Simulation summary

crystal	space group	system	method	result
Zn2Ga4O7F	#160	-	DFT (r2SCAN)	volume 10.9 Å³/atom
Cs2SnTe3	#14	-	r²SCAN+rVV10	bulk modulus 11 GPa
ScAsTe3	C2/m	(100) surface	r²SCAN+rVV10	ionization energy 5.03 eV
Ta3Ni2Ge	#227	-	DFT (r2SCAN)	shear modulus 60 GPa; Young's modulus 164 GPa